Calculated properties

Calculations on Zn vacancy in MgZnSe2 (Pmn21) (in the growth that favours it most) with r2SCAN+rVV10 with HSE06 band edges yield a formation energy with Fermi level in mid gap of 1.42 eV.
With r2SCAN+rVV10 with HSE06 band edges, we obtain for a selenium-on-cadmium antisite defect in Cd3SeS2 (Fdd2) (16b site (0.01, 0.08, 0.5), under growth conditions most favorable to the defect) a formation energy with Fermi level in mid gap of 1.65 eV.
Calculations on a copper monovacancy in Tl3Cu3Ta2S8 (C2) (Wyckoff 4c, x = 0.13, y = 0.25, z = 0.68, in the chemical potential limit that most favors the defect) with r2SCAN+rVV10 with HSE06 band edges yield a formation energy with Fermi level in mid gap of 0.08 eV.
Calculations on a native sulfur interstitial in monoclinic copper germanium sulphide (Cc) (growth conditions giving the lowest defect formation energy) with r2SCAN with HSE06 band edges (remark: further charges may be stable) yield a formation energy with Fermi level in mid gap of 2.64 eV.
Calculations on a zinc-on-yttrium antisite defect in Y2ZnO4 (C2/m) (most favourable growth environment for this defect, position 4i, (x, y, z) = (0.11, 0, 0.45)) with r2SCAN with HSE06 band edges yield a formation energy with Fermi level in mid gap of 0.77 eV.
Calculations on aluminum on the silicon site in orthorhombic dicalcium silicide (growth conditions giving the lowest defect formation energy) with r2SCAN with HSE06 band edges yield a formation energy with Fermi level in mid gap of 0.54 eV.
Calculations on Li on Sr's site in Sr3B6O11F2 (P21) (site 2a at 0.02 0 0.24, in the growth that favours it most) with r2SCAN with HSE06 band edges (remark: further charges may be stable) yield a formation energy with Fermi level in mid gap of 0.29 eV.
With r2SCAN with HSE06 band edges, we obtain for a copper monovacancy in CuInSeS (Cc) (growth conditions giving the lowest defect formation energy) a formation energy with Fermi level in mid gap of 0.25 eV.